Simulation summary

amorphous SiO₂ with 4.1 OH/nm², reaction [C4H9O3P]H* + Ru(EtCp)(dmpd) → [C4H9O3P]Ru(EtCp)* + Hdmpd (Ru(EtCp)(dmpd) = (2,4-dimethylpentadienyl)(ethylcyclopentadienyl)ruthenium) at a full inhibitor layer of butylphosphonic acid (bound by BuPO3H2 + OH* → PC4H10O3* + H2O; 3.4 per nm²), 1.45 nm² surface unit cell, gas-phase pressure of 10 Pa; transition-state theory on optB88-vdW//r2SCAN+rVV10 (remark: not checked against measurements; a higher saddle may lie on the way; an unconfirmed saddle; one patch of a glass that a learned potential made; the product can fall back, so it assumes a further step that takes 1 s; the separated products may be too high; the slab has a lower form; with estimated vibrations); log10 of the net rate per site in s⁻¹ at 150 °C, ignoring competing reactions: -7.1; log10 of the net rate per site in s⁻¹ at 250 °C, ignoring competing reactions: -6.7; log10 of the net rate per site in s⁻¹ at 350 °C, ignoring competing reactions: -7.2
BO on the mixed aluminum/cobalt-terminated CoAl (110) surface; RPBE//rev-vdW-DF2 (remark: the same calculation in rev-vdW-DF2 missed its lab check); E_form (ref. BH₃(g), H₂O(g), H₂(g)): -1.94 eV
wurtzite-structure AlN with 16.7% of its cation sites occupied by Y, (0001) growth plane, -1% biaxial strain, one quasi-random Al₄₀Y₈N₄₈ simulation cell, free of domain walls; r2SCAN (remark: not checked against measurements); piezoelectric tensor component e33: 1.54 C/m²; piezoelectric tensor component e31: -0.77 C/m²; piezoelectric tensor component e15: -0.46 C/m²; effective e31 of a clamped film: -1.36 C/m²
CH₃Cl on Al-terminated θ-CuAl₂(001); RPBE//rev-vdW-DF2 (remark: the same calculation in rev-vdW-DF2 missed its lab check); binding energy to the surface (negative if bound): 0.05 eV; E_form (ref. CH₄(g), HCl(g), H₂(g)): 0.98 eV
formation of Al(N(CH₃)₂)* and acac* from Al(N(CH₃)₂)(acac)* on the Al/Ir-terminated (110) facet of IrAl, acac: acetylacetonate; rev-vdW-DF2 (remark: the saddle has no imaginary mode on a rigid slab; the surface itself rearranges; a much lower path may exist; DFT didn't follow the whole path); transition-state Al–O bond length for the bond being broken: 2.89 Å; net QTAIM charge on the adsorbate in the transition state: -0.78 e; zero-point energy correction to the forward activation energy: -0.07 eV
gas-phase reaction Sn(OEt)4 → SnH(OEt)3 + MeCHO; transition-state theory on ωB97M-V//PBE0-D3(BJ) (remark: not checked against measurements); log10 k∞ (s⁻¹) at 200 °C: -8.3; log10 k∞ (s⁻¹) at 300 °C: -4.5; log10 k∞ (s⁻¹) at 400 °C: -1.8
B1 ScS, at the r2SCAN equilibrium geometry; HSE06 + Boltzmann transport with a constant mean free path (remark: not checked against measurements); transverse ordinary magnetoresistance Δρ/ρ0 (three-axis mean, B × mean free path = 100 T·nm): 0.73 %; transverse ordinary magnetoresistance Δρ/ρ0 (three-axis mean, B × mean free path = 1000 T·nm): 11 %; longitudinal orbital MR ratio [ρ(B) − ρ(0)]/ρ(0) at Bℓ = 100 T nm, three-axis mean: 0.45 %; longitudinal orbital MR ratio [ρ(B) − ρ(0)]/ρ(0) at Bℓ = 1000 T nm, three-axis mean: 3.7 %
alpha-Al₂O₃ in R3̄c, interstitial oxygen, charge +2, spin 1, about C1 symmetry, nucleus: O with 4 Al at 1.88 to 2.02 Å, 3.48 Å from the atom with the most spin; HSE06 (remark: a lower, rearranged state exists; the ground state is unsure); principal component of A(¹⁷O) with the smallest absolute value: -0.90 MHz; ¹⁷O principal hyperfine coupling constant (middle by magnitude): -1.03 MHz; ¹⁷O HFC principal value Aii (greatest in magnitude): -7.61 MHz; core spin-polarisation contribution to A_iso(¹⁷O): 1.71 MHz
SiCH₃ on the mixed cobalt/silicon-terminated CoSi₂ (110) surface; r2SCAN+rVV10//rev-vdW-DF2 (remark: the same calculation in rev-vdW-DF2 missed its lab check); E_form (ref. CH₄(g), SiH₄(g), H₂(g)): -0.91 eV
heavily gallium-doped SiGe (F-43m, 1.5×10²¹ dopant atoms/cm³ on 6.25% of the silicon sites), ordered alloy, neutral dopants in a periodic supercell, undoped r2SCAN lattice parameters, without SOC; TASK on r2SCAN geometries (remark: not checked against measurements); impurity scattering potential for holes (rms matrix element times cell volume) at q = 0.80 Å⁻¹ and 0.36 eV from the valence band edge: 100 eV Å³
non-crystalline In–Ga–Zn oxide with [In]:[Ga]:[Zn] = 1:1:4, Zn atom (bonded to 5 O; 2.88 Å from the defect) at interstitial H (charge -1; as H on metal; nearest metals Zn at 1.7 Å, Zn at 1.8 Å, Zn at 2.2 Å, Zn at 2.7 Å and Zn at 2.9 Å); HSE06 on r2SCAN geometries (remark: such values missed their lab check; a learned potential made the glass; usually not the lowest form at this charge); C_Q(⁶⁷Zn): -18.0 MHz
diamond cubic Si in Fd-3m, interstitial F next to interstitial O, charge +1, C1 but nearly Cs symmetry, local vibrational mode: the 3rd highest of 3, mainly a stretch of Si-F; PBEsol at r2SCAN's lattice; ω_harm (64-site cell, 1 k-point): 556 cm⁻¹
CH₃C(O)CHO* → CH₃C(O)CO* + H* on Cu(111); harmonic transition-state theory on RPBE//rev-vdW-DF2; log10 of the reverse rate coefficient in s⁻¹ per surface site at 300 °C, for unit coverages of the reacting species: 8.2; reactive sticking coefficient at 300 °C (log10): -13.6
clean (0001) surface of ruthenium, tetrakis(dimethylamido)hafnium adsorbed on a full inhibitor layer of butanethiol (bound by BuSH → C4H9S* + ½ H2; 5.7 per nm²), less one molecule per cell,, 1.57 nm² periodic slab model; r2SCAN+rVV10 (remark: not checked against measurements); E_ads of the molecule (negative = bound): -0.66 eV
β-Si₃N₄(0001) with 6.0 OH/nm² and 6.0 NH/nm², reaction N-H* + Hf(OiPr)4 → N-Hf(OiPr)3* + iPrOH (Hf(OiPr)4 = tetraisopropoxohafnium), 1.50 nm² periodic slab model; ωB97M-V//r2SCAN+rVV10 (remark: not checked against measurements; the slab has a lower form); energy of the adsorbed products relative to the separated reactants: -1.20 eV; ΔE_rxn (separated reactants → separated products): -0.63 eV; net reaction energy with reactants and products at infinite separation and the surface annealed: -0.73 eV; energy required to desorb the gaseous product: 0.57 eV
non-crystalline In–Ga–Zn oxide with [In]:[Ga]:[Zn] = 2:2:1, In atom (with a share of the trapped electrons; neighbours O at 2.06, 2.14, 2.20 and 2.28 Å; nearest metal In at 2.74 Å; 3.97 Å from the defect) at interstitial H (charge -1; as a hydroxyl; nearest metals In at 2.6 Å, Ga at 2.7 Å, In at 2.8 Å, In at 2.9 Å and In at 2.9 Å); r2SCAN (remark: not checked against measurements; a learned potential made the glass; the structure isn't a minimum in HSE06; metals trap two of the electrons, and in HSE06 such forms are almost never as stable as charge +1; includes a lasting rearrangement of the glass; without the cell's charged background, about 0.2 eV higher per unit of positive charge; with the core hole its sign may differ); initial-state In 1s core-level shift (CLS) from the mean In binding energy in the defect-free film: 0.15 eV; initial-state ΔBE(In 1s) vs. the same atom without the defect: 0.25 eV